Computed values

cesium potassium osmium oxide Cs₂K₂OsO₄ in C2/m, (010)-oriented surface, thickness t = 9.6 Å by DFT-r2SCAN -> max. atomic spin moment ms 0.977 μB
Se7 Si1 W4 in P-6m2, short dopant–dopant distance by rVV10 -> defect–defect interaction energy (negative if attractive) -0.683 eV
cesium rubidium copper antimonide Cs₃Rb₂CuSb₂ in R-3m, (10-10)-oriented surface, thickness t = 9.0 Å by mBEEF (remark: doubtful: it includes the strain energy of another functional's geometry) -> γ_surf 0.28 J/m2
Ga7 In1 Se6 Te2 in P1 by HSE06+D3(BJ) -> theoretical widest DOS gap near the Fermi level EF 1.019 eV, theoretical HOMO-LUMO gap 1.019 eV
In3Al2P4Sb in R3m, (11-20) surface, 8.3 Å film by DFT (LDA) (remark: doubtful: it includes the strain energy of another functional's geometry) -> γ_surf 0.74 J/m2
strontium rhodium cobalt silicide SrRhCoSi₂ in I-4m2 by DFT-PBEsol -> average DOS within approximately ±0.2 eV of the Fermi level 0.377 states/eV per atom, Voigt–Reuss–Hill shear modulus 72.36 GPa, Young's modulus (Voigt–Reuss–Hill average) 174.5 GPa, C11 218.2 GPa, C12 87.84 GPa, C13 59.98 GPa
La-Pt-Au-Al compound LaPtAuAl₂ in P4/nmm by DFT (LDA) (remark: doubtful: it includes the strain energy of another functional's geometry) -> E_f -0.95 eV atom⁻¹
Ti-Ni-Al compound Ti₂Ni₂Al in P4/mbm, Ag substituting for Ni, 1/12 substitution by DFT-r2SCAN -> substitution energy E_sub 1.48 eV
Sc4PdIn3, (110) film, about 9 Å thick (on the ordered crystal's own axes), with Al for the outermost In by HSE12s -> average DOS within approximately ±0.2 eV of the Fermi level 0.525 states/eV per atom
Li2Cu2TeO6 in C2/m, Hg substituting for Li, 1 in 8 by DFT-PBEsol (remark: doubtful) -> max. atomic spin moment ms 0.513 μB
MoP in P-6m2 by TM -> average DOS within approximately ±0.4 eV of the Fermi level 0.409 states/eV per atom
Co1 Mg2 Mn1 N2 Ni4 in I4/mmm by vdW-DF2 (remark: not the ground state) -> magnetic moment per atom 0.42 μB per atom